{"formula": "clean monoclinic ZrO2(001)", "case": "ordered monolayer of the sulfonic acid C8H18O3S (R-SO3H → RSO3* + H*, R = octyl, H* on a surface anion)", "xc": "r²SCAN+rVV10 on rev-vdW-DF2 geometries", "remark": "not checked against measurements; the surface may rebuild to a lower form; a small difference, which magnifies errors; at one density or more, includes a rearrangement of the surface", "energy change per molecule added on taking the packing density from 2.48 to 3.73 per nm² (negative if energy is released) [eV]": -3.5}